Relaxed structures from a DFT study of an In vacancy near the interface of Al2O3 on cation-terminated In0.5Ga0.5As(001)

They can include metastable forms and reference structures, such as a clean host or a free molecule. Learned potentials proposed many of the starting structures, and made any amorphous part.

A periodic cell (Al58As48Ga28H2In27O98, charge -2, net moment 1 μB), relaxed in HSE06:
261
Lattice="11.849 0 0 0 11.7451 0 0.4268 0.5867 31.418" pbc="T T T"
In 0.498 0.108 0.136
Ga 9.072 3.153 0.096
In 6.502 5.677 0.064
O 7.876 10.601 0.141
Ga 2.674 3.328 0.281
In 11.396 6.632 0.301
In 6.14 0.059 0.49
Ga 2.928 9.176 0.875
Ga 8.968 9.287 0.881
As 4.392 4.754 1.555
As 7.648 1.826 1.669
As 10.257 4.716 1.678
As 1.542 7.484 1.84
As 7.531 7.486 1.796
As 1.682 1.707 1.874
As 10.563 10.776 1.916
As 4.433 10.636 2.042
In 5.941 3.283 3.122
In 0.046 3.248 3.204
Ga 3.094 6.099 3.236
Ga 9.034 0.39 3.257
Ga 8.909 6.099 3.294
Ga 3.005 0.36 3.444
In 6.009 8.987 3.357
In 0.104 9.12 3.378
As 4.468 1.822 4.746
As 7.532 4.649 4.723
As 1.675 4.689 4.712
As 10.3 7.607 4.728
As 7.658 10.567 4.652
As 10.331 1.83 4.763
As 4.337 7.597 4.777
As 1.679 10.578 4.844
In 6.057 0.27 6.162
Ga 3.023 3.216 6.215
Ga 8.946 3.244 6.223
In 0.089 6.213 6.242
In 6.001 6.159 6.228
Ga 9.031 9.184 6.238
In 11.806 0.23 6.3
Ga 3.039 9.118 6.291
As 1.681 1.708 7.649
As 7.635 7.63 7.632
As 7.626 1.723 7.664
As 4.392 4.685 7.668
As 10.337 4.7 7.668
As 4.464 10.576 7.665
As 1.667 7.689 7.772
As 10.508 10.322 7.83
Ga 9.053 11.908 9.031
In 6.014 3.195 9.124
In 11.941 3.191 9.109
In 6.034 9.065 9.118
Ga 2.974 0.171 9.174
Ga 3.047 6.153 9.167
Ga 9.07 6.251 9.178
As 1.486 10.239 10.243
As 10.569 7.828 10.337
As 7.653 4.689 10.539
As 4.399 1.711 10.553
As 10.365 1.668 10.556
As 1.646 4.7 10.595
As 4.459 7.575 10.606
As 7.64 10.525 10.574
Ga 9.053 8.95 11.916
Ga 2.942 9.095 11.865
In 0.161 11.826 11.887
In 6.053 0.279 11.999
Ga 3.027 3.196 11.982
Ga 9.016 3.197 11.981
In 11.848 6.246 11.969
In 6.077 6.112 12.068
As 4.391 10.481 13.321
As 1.637 1.723 13.402
As 10.329 10.46 13.436
As 7.639 1.786 13.471
As 4.422 4.629 13.471
As 10.384 4.649 13.495
As 1.672 7.628 13.497
As 7.688 7.573 13.548
Ga 3.078 11.987 14.716
In 5.996 9.113 14.834
Ga 9.016 12.001 14.839
Ga 3.049 6.114 14.881
In 5.982 3.171 14.974
In 11.945 3.177 14.998
Ga 9.026 6.037 15.022
In 11.823 8.981 14.991
As 1.604 10.683 16.2
As 4.504 1.459 16.315
As 4.503 7.552 16.348
As 7.47 10.732 16.276
As 10.373 1.586 16.45
As 1.772 4.667 16.431
As 7.642 4.526 16.51
As 10.4 7.425 16.639
Ga 2.9 9.036 17.392
Ga 8.766 9.081 17.473
Ga 3.079 2.901 17.612
In 6.412 6.433 17.764
In 0.42 0.505 17.966
Ga 8.874 2.809 17.968
In 6.101 0.379 18.228
In 0.495 6.161 18.219
O 1.548 7.966 18.162
O 7.392 8.135 18.382
O 1.632 2.12 18.585
O 7.85 1.486 18.916
O 4.34 3.326 18.947
H 9.649 3.671 19.01
O 2.839 9.994 19.087
O 8.774 10.134 19.109
O 3.4 6.016 19.518
O 4.376 0.69 19.602
Al 1.381 8.953 19.586
O 0.735 4.633 19.741
Al 7.24 9.28 19.733
O 5.748 10.23 19.67
Al 4.603 4.832 19.783
O 6.09 5.825 19.778
O 11.547 9.35 19.855
O 11.659 11.776 19.902
Al 1.181 2.969 20.057
Al 10.216 10.63 20.103
Al 4.068 10.777 20.127
O 11.826 6.98 20.478
Al 4.407 2.244 20.561
Al 8.044 1.479 20.729
O 11.51 2.502 20.837
O 6.308 2.214 20.897
Al 3.131 6.81 20.993
O 2.306 8.321 20.958
O 9.606 0.49 21.099
O 2.626 2.94 21.086
Al 0.489 5.525 21.221
O 7.231 8.203 21.185
Al 6.23 6.708 21.339
Al 11.048 8.349 21.34
O 4.786 4.026 21.375
O 9.628 9.541 21.405
O 8.607 3.097 21.493
Al 11.467 0.823 21.576
O 3.221 10.635 21.795
Al 10.334 3.283 21.945
Al 6.747 3.691 21.898
O 7.387 11.945 21.921
O 2.151 5.661 21.984
O 4.588 6.933 21.981
O 4.343 1.213 22.173
O 10.995 4.916 22.218
O 6.971 5.442 22.345
O 1.275 0.932 22.381
Al 3.103 4.088 22.429
O 9.929 7.397 22.473
Al 8.528 8.555 22.481
O 0.377 9.05 22.532
Al 2.192 9.261 22.463
Al 6.025 1.104 22.599
Al 9.027 11.496 22.784
Al 2.906 12.128 22.807
O 10.913 11.443 22.99
O 11.038 2.366 23.288
O 6.572 2.702 23.348
Al 10.322 6.029 23.477
O 1.643 3.751 23.61
O 2.917 8.111 23.628
O 8.585 9.966 23.65
O 4.187 4.771 23.691
Al 1.049 2.071 23.778
Al 3.836 6.572 23.789
O 7.632 7.694 23.829
Al 11.842 10.233 23.806
O 8.898 1.15 23.95
Al 7.331 5.987 24.026
O 1.821 10.334 24.065
O 8.993 5.184 24.243
O 6.22 0.47 24.373
O 2.827 1.292 24.355
O 11.779 6.362 24.446
Al 7.392 1.774 24.573
Al 1.214 5.11 24.724
O 5.289 6.826 24.745
Al 10.337 1.71 24.926
Al 2.425 8.981 25.088
Al 8.202 8.955 25.084
O 12.117 1.462 25.236
Al 5.059 4.705 25.246
O 6.825 4.813 25.239
O 2.653 5.95 25.245
O 11.053 9.576 25.233
O 6.379 9.566 25.394
O 9.5 7.587 25.557
Al 8.559 4.162 25.732
Al 11.423 7.781 25.705
O 10.265 3.385 25.823
Al 3.723 1.495 25.88
Al 5.418 8.179 25.895
Al 6.119 11.253 25.865
O 7.876 2.531 26.024
O 4.637 3.072 25.966
O 1.267 8.326 26.209
O 3.747 8.774 26.213
O 9.778 0.526 26.303
O 1.058 4.322 26.312
O 4.617 11.848 26.537
O 8.618 9.727 26.673
Al 10.314 10.528 26.693
Al 0.773 1.066 26.839
O 4.54 5.396 26.908
Al 2.635 5.129 27.017
O 2.424 1.509 27.121
Al 11.456 3.681 27.114
O 11.155 6.59 27.065
Al 9.391 6.685 27.065
O 6.581 7.5 27.09
O 12.128 11.194 27.066
O 6.985 12.076 27.222
O 8.711 5.092 27.26
Al 8.484 1.332 27.393
Al 2.625 8.117 27.598
Al 4.86 3.699 27.737
O 11.582 2.077 27.88
O 1.935 6.478 27.979
Al 7.645 8.884 28.023
Al 5.601 6.372 28.142
O 3.114 3.835 28.205
O 10.845 9.479 28.206
O 4.179 7.591 28.414
O 6.067 9.732 28.431
Al 5.447 12.146 28.366
O 4.927 2.127 28.468
O 8.674 2.727 28.513
O 6.243 4.666 28.489
Al 12.127 6.231 28.464
O 8.874 7.51 28.466
Al 0.403 10.417 28.611
Al 7.979 4.282 28.738
O 11.781 4.514 28.698
O 1.997 9.547 28.685
Al 3.098 1.979 28.764
O 9.279 12.135 28.871
O 3.74 11.925 29.138
Al 10.689 1.36 29.273
Al 5.212 8.595 29.432
Al 10.001 8.514 29.46
O 8.464 9.571 29.479
O 11.459 7.222 29.688
O 11.825 11.747 29.743
O 6.19 7.145 29.764
Al 3.054 10.502 29.772
Al 8.103 11.217 29.803
O 6.535 12.057 29.848
O 1.726 2.134 29.913
Al 0.657 3.545 30.042
O 8.309 4.796 30.45
O 10.9 2.687 30.554
O 4.2 9.404 30.587
H 4.12 3.248 30.706
O 1.51 4.655 31.076
O 10.424 8.816 31.185
O 2.176 10.803 31.256

A periodic cell (Al58As48Ga28H2In27O98, charge -3), relaxed in HSE06:
261
Lattice="11.849 0 0 0 11.7451 0 0.4268 0.5867 31.418" pbc="T T T"
Ga 9.075 3.149 0.104
In 6.504 5.671 0.072
O 7.884 10.592 0.146
In 0.497 0.085 0.159
Ga 2.689 3.303 0.287
In 11.398 6.632 0.31
In 6.143 0.047 0.501
Ga 2.929 9.159 0.882
Ga 8.97 9.275 0.895
As 4.405 4.731 1.544
As 7.656 1.815 1.671
As 10.268 4.704 1.679
As 1.545 7.471 1.848
As 7.539 7.473 1.803
As 1.692 1.682 1.875
As 10.564 10.759 1.93
As 4.438 10.615 2.044
In 5.947 3.268 3.132
In 0.055 3.225 3.207
Ga 3.111 6.073 3.236
Ga 9.036 0.378 3.274
Ga 8.93 6.095 3.309
In 6.015 8.97 3.372
In 0.104 9.106 3.404
Ga 3.001 0.323 3.46
As 4.477 1.789 4.741
As 7.547 4.636 4.718
As 1.689 4.66 4.69
As 7.665 10.551 4.665
As 10.342 1.812 4.772
As 4.34 7.579 4.767
As 10.328 7.574 4.758
As 1.697 10.536 4.871
In 6.045 0.237 6.184
Ga 3.038 3.198 6.2
Ga 8.959 3.239 6.23
In 6.002 6.14 6.218
In 11.817 0.199 6.314
In 0.206 6.232 6.274
Ga 2.975 8.984 6.349
Ga 9.049 9.171 6.253
As 1.676 1.713 7.649
As 10.357 4.717 7.641
As 7.621 7.632 7.631
As 7.617 1.724 7.66
As 4.401 4.663 7.656
As 4.42 10.543 7.653
As 1.508 7.798 7.905
As 10.499 10.325 7.866
Ga 9.041 0.179 9.021
Ga 2.988 6.196 9.017
In 6.012 3.2 9.116
In 11.928 3.204 9.108
In 6.011 9.073 9.119
Ga 9.08 6.259 9.156
Ga 2.957 11.913 9.174
As 10.557 7.855 10.336
As 1.437 10.293 10.284
As 4.39 1.72 10.548
As 7.646 4.711 10.53
As 10.351 1.685 10.563
As 1.661 4.724 10.554
As 4.412 7.566 10.562
As 7.625 10.538 10.569
Ga 2.926 9.108 11.836
In 11.858 6.253 11.931
Ga 9.04 8.968 11.908
In 0.167 11.883 11.915
In 6.041 0.291 11.99
Ga 3.016 3.224 11.958
Ga 9.005 3.219 11.969
In 6.052 6.146 12.031
As 4.376 10.491 13.313
As 1.639 1.771 13.424
As 10.316 10.487 13.436
As 7.63 1.802 13.466
As 4.417 4.652 13.457
As 10.379 4.673 13.483
As 1.663 7.641 13.487
As 7.669 7.588 13.54
Ga 3.071 12.003 14.706
In 5.984 9.129 14.824
Ga 9.004 12.018 14.837
Ga 3.042 6.131 14.867
In 5.973 3.191 14.956
In 11.934 3.211 14.998
Ga 9.015 6.055 15.005
In 11.811 8.996 14.971
As 1.595 10.694 16.194
As 4.5 1.477 16.308
As 4.496 7.567 16.345
As 7.462 10.741 16.279
As 10.365 1.609 16.45
As 1.771 4.686 16.435
As 7.635 4.538 16.504
As 10.393 7.439 16.631
Ga 2.89 9.048 17.386
Ga 8.76 9.089 17.47
Ga 3.075 2.914 17.606
In 6.404 6.444 17.755
In 0.412 0.519 17.953
Ga 8.868 2.83 17.965
In 6.099 0.398 18.21
In 0.482 6.173 18.208
O 1.547 7.973 18.168
O 7.391 8.139 18.385
O 1.633 2.126 18.585
O 7.85 1.498 18.917
O 4.339 3.329 18.95
H 9.634 3.691 19.018
O 2.835 10.004 19.09
O 8.772 10.136 19.115
O 3.404 6.019 19.522
O 4.382 0.692 19.605
Al 1.384 8.962 19.588
O 0.734 4.638 19.743
Al 7.236 9.282 19.734
O 5.742 10.22 19.686
Al 4.608 4.835 19.781
O 6.094 5.828 19.779
O 11.549 9.354 19.863
O 11.659 11.779 19.898
Al 1.181 2.975 20.055
Al 10.217 10.632 20.101
Al 4.071 10.778 20.126
O 11.824 6.985 20.487
Al 4.407 2.248 20.557
Al 8.046 1.483 20.725
O 11.513 2.505 20.841
O 6.31 2.217 20.899
Al 3.133 6.814 20.995
O 2.308 8.325 20.96
O 9.609 0.494 21.099
O 2.626 2.943 21.087
Al 0.489 5.528 21.221
O 7.236 8.203 21.189
Al 6.232 6.709 21.338
Al 11.051 8.354 21.346
O 4.789 4.029 21.375
O 9.631 9.548 21.412
O 8.61 3.099 21.498
Al 11.472 0.821 21.569
O 3.222 10.639 21.799
Al 10.337 3.284 21.949
Al 6.748 3.694 21.899
O 7.391 11.947 21.918
O 2.153 5.664 21.986
O 4.59 6.935 21.983
O 4.345 1.219 22.172
O 10.996 4.918 22.22
O 6.973 5.444 22.348
O 1.277 0.934 22.381
Al 3.105 4.09 22.428
O 9.931 7.401 22.478
Al 8.529 8.557 22.483
O 0.38 9.051 22.538
Al 2.195 9.264 22.467
Al 6.028 1.107 22.593
Al 9.032 11.494 22.78
Al 2.909 12.134 22.806
O 10.918 11.444 22.989
O 11.04 2.373 23.296
O 6.575 2.702 23.348
Al 10.323 6.031 23.48
O 1.645 3.751 23.611
O 2.92 8.113 23.63
O 4.189 4.771 23.692
O 8.586 9.967 23.652
Al 1.048 2.072 23.779
Al 3.839 6.572 23.791
O 7.637 7.693 23.832
Al 11.845 10.235 23.81
O 8.904 1.146 23.947
Al 7.331 5.988 24.03
O 1.823 10.334 24.071
O 8.995 5.184 24.246
O 6.224 0.467 24.368
O 2.829 1.293 24.355
O 11.781 6.361 24.448
Al 7.397 1.769 24.568
Al 1.216 5.109 24.726
O 5.293 6.827 24.743
Al 10.339 1.709 24.93
Al 2.427 8.979 25.091
Al 8.206 8.954 25.086
O 12.12 1.455 25.236
Al 5.062 4.699 25.246
O 6.827 4.811 25.241
O 2.655 5.951 25.244
O 11.055 9.575 25.234
O 6.381 9.564 25.392
O 9.506 7.584 25.56
Al 8.562 4.16 25.736
Al 11.426 7.778 25.71
O 10.27 3.384 25.827
Al 3.726 1.491 25.881
Al 5.421 8.178 25.897
Al 6.122 11.251 25.861
O 7.883 2.526 26.016
O 4.641 3.067 25.962
O 1.269 8.323 26.21
O 3.749 8.77 26.213
O 9.78 0.522 26.302
O 1.063 4.317 26.311
O 4.618 11.841 26.529
O 8.621 9.725 26.672
Al 10.317 10.526 26.695
Al 0.777 1.06 26.84
O 4.542 5.392 26.904
Al 2.639 5.124 27.02
O 2.428 1.504 27.12
Al 11.463 3.676 27.119
O 11.16 6.584 27.068
Al 9.396 6.682 27.069
O 6.587 7.496 27.086
O 12.133 11.189 27.067
O 6.988 12.072 27.217
O 8.711 5.091 27.262
Al 8.486 1.329 27.395
Al 2.629 8.112 27.6
Al 4.863 3.692 27.737
O 11.582 2.068 27.877
O 1.937 6.473 27.979
Al 7.648 8.883 28.024
Al 5.607 6.368 28.142
O 3.119 3.83 28.202
O 10.85 9.472 28.202
O 4.185 7.584 28.411
O 6.065 9.727 28.422
Al 5.455 12.136 28.37
O 4.931 2.116 28.458
O 8.652 2.725 28.505
O 6.242 4.663 28.488
Al 12.131 6.224 28.471
O 8.877 7.51 28.466
Al 0.41 10.406 28.612
Al 7.976 4.281 28.744
O 11.79 4.507 28.701
O 2.004 9.54 28.683
Al 3.103 1.97 28.768
O 9.289 12.138 28.873
O 3.748 11.914 29.136
Al 10.711 1.344 29.281
Al 5.217 8.589 29.431
Al 10.004 8.511 29.463
O 8.469 9.575 29.472
O 11.462 7.219 29.69
O 11.835 11.73 29.746
O 6.199 7.142 29.759
Al 3.06 10.495 29.776
Al 8.116 11.219 29.812
O 6.544 12.05 29.848
O 1.721 2.117 29.899
Al 0.665 3.533 30.049
O 8.314 4.792 30.448
O 10.905 2.677 30.549
O 4.205 9.394 30.584
H 4.112 3.205 30.697
O 1.53 4.638 31.071
O 10.427 8.817 31.183
O 2.179 10.787 31.256

A periodic cell (Al58As48Ga28H2In27O98, charge +2, net moment 1 μB), relaxed in HSE06:
261
Lattice="11.849 0 0 0 11.7451 0 0.4268 0.5867 31.418" pbc="T T T"
In 0.419 0.104 0.019
O 7.588 10.369 0.043
Ga 9.069 3.08 0.103
In 6.485 5.533 0.051
Ga 2.574 3.277 0.242
In 11.497 6.463 0.287
In 6.094 0.04 0.41
Ga 8.857 9.167 0.643
Ga 2.906 9.191 0.837
As 4.338 4.683 1.546
As 7.604 1.764 1.658
As 10.259 4.622 1.68
As 7.482 7.398 1.743
As 10.427 10.714 1.743
As 1.617 1.633 1.845
As 1.559 7.467 1.824
As 4.395 10.649 2.036
In 5.882 3.209 3.075
Ga 9.028 0.343 3.157
In 11.873 3.157 3.198
Ga 8.847 5.98 3.179
Ga 3.091 6.075 3.193
In 5.939 8.921 3.238
In 11.884 9.146 3.199
Ga 2.937 0.327 3.429
As 10.333 7.49 4.56
As 7.595 10.547 4.595
As 4.426 1.772 4.741
As 1.663 4.646 4.672
As 7.483 4.592 4.685
As 10.283 1.732 4.766
As 4.297 7.583 4.77
As 1.556 10.532 4.821
Ga 8.679 8.744 5.772
In 5.985 0.206 6.142
Ga 8.92 3.216 6.143
Ga 3.008 3.199 6.172
In 5.947 6.102 6.156
In 11.925 6.139 6.153
Ga 2.949 9.091 6.215
In 11.715 0.136 6.359
As 1.623 1.702 7.611
As 7.552 1.742 7.614
As 10.329 4.657 7.601
As 7.583 7.611 7.624
As 4.375 10.536 7.631
As 4.345 4.692 7.657
As 1.577 7.654 7.771
Ga 9.053 6.181 9.044
As 11.888 9.194 8.977
Ga 3.001 0.269 9.064
In 11.956 3.228 9.076
In 5.972 3.253 9.123
In 5.978 9.103 9.084
Ga 3.037 6.148 9.173
Ga 8.75 0.594 9.374
As 7.656 4.74 10.538
As 10.52 7.686 10.482
As 1.593 10.42 10.485
As 7.637 10.528 10.543
As 4.399 1.712 10.559
As 10.406 1.801 10.642
As 1.672 4.683 10.587
As 4.467 7.574 10.584
In 6.055 0.316 12.046
Ga 3.053 3.213 12.013
Ga 3.017 8.99 11.985
Ga 9.053 9.081 12.009
Ga 8.993 3.302 12.064
In 6.081 6.145 12.101
In 12.004 6.17 12.1
In 11.94 11.949 12.077
As 4.39 10.513 13.336
As 1.66 1.796 13.461
As 7.633 1.836 13.492
As 4.435 4.657 13.486
As 7.707 7.62 13.533
As 10.333 10.503 13.53
As 10.388 4.707 13.551
As 1.687 7.658 13.591
Ga 3.093 0.285 14.768
Ga 8.995 0.323 14.915
In 6.018 9.16 14.874
In 5.979 3.215 15.035
Ga 3.09 6.123 14.959
In 11.953 3.235 15.094
Ga 9.044 6.113 15.088
In 11.832 9.02 15.11
As 1.628 10.728 16.232
As 4.527 1.481 16.343
As 7.466 10.781 16.311
As 4.538 7.586 16.369
As 10.392 1.618 16.488
As 7.661 4.579 16.522
As 1.787 4.715 16.49
As 10.41 7.463 16.701
Ga 2.931 9.07 17.424
Ga 8.778 9.134 17.517
Ga 3.096 2.92 17.649
In 6.442 6.473 17.815
In 0.438 0.522 18.034
Ga 8.891 2.838 18.017
O 1.549 8.025 18.154
In 6.115 0.407 18.313
In 0.547 6.206 18.333
O 7.398 8.191 18.4
O 1.64 2.149 18.59
O 7.877 1.509 18.929
O 4.368 3.354 18.944
H 9.659 3.748 19.012
O 2.861 10.031 19.089
O 8.787 10.182 19.125
O 3.408 6.042 19.515
O 4.371 0.724 19.592
Al 1.391 9.002 19.601
O 5.776 10.29 19.674
O 0.768 4.646 19.769
Al 4.612 4.855 19.798
O 6.099 5.853 19.788
Al 7.262 9.321 19.78
O 11.546 9.361 19.852
O 11.679 11.792 19.94
Al 1.195 2.977 20.087
Al 10.231 10.659 20.143
Al 4.08 10.813 20.152
O 11.839 6.978 20.466
Al 4.42 2.266 20.586
Al 8.064 1.487 20.761
O 11.507 2.523 20.818
O 6.322 2.211 20.899
O 2.318 8.339 20.949
Al 3.149 6.832 21.002
O 9.62 0.501 21.122
O 2.652 2.958 21.091
O 7.24 8.226 21.207
Al 0.511 5.535 21.257
Al 11.053 8.358 21.345
O 4.813 4.037 21.375
Al 6.25 6.726 21.363
O 9.629 9.551 21.418
O 8.618 3.111 21.492
Al 11.461 0.871 21.643
O 3.236 10.643 21.792
Al 10.343 3.305 21.945
Al 6.76 3.698 21.906
O 7.396 11.939 21.926
O 2.175 5.683 21.993
O 4.606 6.951 21.986
O 4.353 1.208 22.168
O 11.016 4.925 22.236
O 6.995 5.45 22.347
O 1.292 0.945 22.381
Al 3.119 4.104 22.446
O 9.943 7.402 22.475
Al 8.542 8.561 22.512
O 0.392 9.061 22.523
Al 2.207 9.271 22.466
Al 6.035 1.105 22.603
Al 9.029 11.491 22.813
Al 2.913 12.129 22.818
O 10.911 11.444 23.024
O 11.051 2.317 23.241
O 6.584 2.705 23.352
Al 10.348 6.048 23.497
O 1.65 3.765 23.607
O 2.937 8.124 23.63
O 4.214 4.792 23.684
O 8.596 9.963 23.686
Al 1.08 2.077 23.788
Al 3.856 6.589 23.791
Al 11.86 10.234 23.812
O 7.646 7.69 23.857
O 8.886 1.159 23.962
Al 7.387 5.973 24.025
O 1.847 10.355 24.053
O 9.027 5.165 24.237
O 2.832 1.328 24.347
O 6.207 0.477 24.367
O 11.822 6.381 24.434
Al 7.381 1.78 24.594
Al 1.235 5.119 24.728
O 5.295 6.815 24.784
Al 10.352 1.674 24.908
Al 8.231 8.942 25.123
Al 2.464 9.011 25.087
O 12.128 1.468 25.235
Al 5.083 4.766 25.249
O 6.858 4.814 25.245
O 11.082 9.557 25.233
O 2.688 5.941 25.254
O 6.402 9.575 25.448
O 9.539 7.548 25.559
Al 8.58 4.127 25.711
Al 11.48 7.786 25.708
O 10.273 3.347 25.777
Al 6.073 11.264 25.842
Al 3.7 1.558 25.875
Al 5.453 8.173 25.921
O 4.623 3.131 25.973
O 7.859 2.51 26.073
O 1.321 8.338 26.208
O 3.793 8.818 26.207
O 1.063 4.339 26.317
O 9.784 12.23 26.294
O 4.589 11.902 26.537
O 8.68 9.665 26.729
Al 10.356 10.492 26.705
Al 0.754 1.077 26.852
O 4.581 5.446 26.947
Al 2.665 5.155 27.001
Al 9.478 6.609 27.046
O 11.235 6.566 27.042
O 2.4 1.567 27.119
Al 11.449 3.668 27.085
O 6.642 7.533 27.143
O 12.139 11.195 27.055
O 6.931 12.053 27.213
O 8.792 5.014 27.256
Al 8.468 1.237 27.372
Al 2.677 8.162 27.599
Al 4.871 3.757 27.733
O 11.551 2.076 27.888
O 2.022 6.506 27.988
Al 7.835 8.751 28.096
O 3.115 3.887 28.217
Al 5.659 6.381 28.16
O 10.953 9.39 28.184
Al 5.397 0.532 28.327
Al 12.215 6.198 28.426
O 4.281 7.714 28.402
O 4.9 2.208 28.484
O 8.858 2.64 28.538
O 6.324 4.647 28.467
O 8.998 7.379 28.495
Al 0.419 10.435 28.605
Al 3.071 2.045 28.748
Al 8.054 4.199 28.715
O 11.773 4.506 28.677
O 2.029 9.582 28.678
O 6.429 9.733 28.766
O 9.125 12.001 28.842
O 3.721 11.976 29.117
Al 10.457 1.397 29.194
Al 10.171 8.402 29.469
Al 5.316 8.604 29.514
O 8.709 9.449 29.558
Al 7.84 10.975 29.643
O 11.592 7.159 29.693
Al 3.078 10.535 29.748
O 11.719 11.775 29.693
O 6.187 7.077 29.816
O 6.456 12.146 29.799
O 1.72 2.165 29.934
Al 0.582 3.524 30.015
O 8.305 4.694 30.46
O 10.851 2.654 30.565
O 4.237 9.455 30.59
H 4.088 3.272 30.708
O 1.407 4.643 31.098
O 10.514 8.651 31.245
O 2.162 10.819 31.226
